At the DFT-r2SCAN level, the (110) surface of FeCoAl2 (space group Fm-3m) (6.0 Å film) (remark: doubtful: it includes the strain energy of another functional's geometry) shows a specific surface energy of 2.20 J m-2.

According to OFR2, a tellurium-for-antimony substitution (site 2 of 2) in Ga₂Al₂As₃Sb (space group Cm, No. 8) (1/6 substitution) (remark: doubtful: it includes the strain energy of another functional's geometry) has a substitutional energy of 0.43 eV.